First-principles data

Compound; Symmetry; System; Method; Remark; Result
NiFe₂Mn₂; I4mm; -; DFT (r2SCAN); -; formation energy 0.03 eV per atom
Ba₂CN₂Br₂; C2/m; -; DFT (LDA); -; formation energy -1.88 eV per atom
MoCu₃As₂; P-4m2; -; DFT (LDA); -; formation energy 0.00 eV per atom
Sc₂CF₂; R-3m; -; r²SCAN+D3(BJ); -; volume 13.0 Å³ per atom
MgHgS2; R-3m; -; DD-PBE0; -; theoretical smallest direct gap 3.062 eV
NbV₄C₄; I4/m; -; DFT (r2SCAN); -; volume 10.3 Å³ per atom
InScRb₂Br₆; R-3; -; DFT-PBEsol; -; theoretical band gap 2.22 eV
Zn₂Hg₃CdSe₆; Cm; -; DFT-PBEsol; -; bulk modulus 54 GPa
defect chalcopyrite manganese selenogallate; -; -2.4% (001) biaxial strain; hybrid DFT (HSE06); -; lowest optical phonon at the zone centre (negative if imaginary) 73.72 cm⁻¹
Ba2LaTaO6; C2/m; -3% biaxial strain in the (001) plane; DFT-PBEsol; -; "lowest optical phonon at the zone centre (negative if imaginary) 95.01 cm⁻¹; mean electronic relative permittivity 4.783; long-wavelength refractive index (mean over directions) 2.187"
MgHfIrAl; F-43m; -; DFT (r2SCAN); without LO-TO splitting; highest zone-center phonon 341 cm⁻¹
SnZn₂SiN₄; Pm; -; hybrid DFT (HSE06); -; theoretical band gap 1.17 eV